Simulation summary

Q: What does r2SCAN+rVV10 give for the reaction Ru(chd)(CO)3 → Ru(chd)(CO)2* + CO* (Ru(chd)(CO)3 = tricarbonyl(1,3-cyclohexadiene)ruthenium) at a full inhibitor layer of acetylacetone (enol) (bound by Hacac → C5H7O2* + ½ H2; 2.7 per nm²), less one molecule per cell, on bare Cu(111) (1.48 nm² cell) (remark: the inhibitors move aside, over an unknown barrier)?
A: The transition-state Ru–C distance (reacting atoms) is 2.49 Å, the transition-state Ru–Cu distance (reacting atoms) is 2.66 Å and the transition-state C–Cu distance (reacting atoms) is 1.89 Å.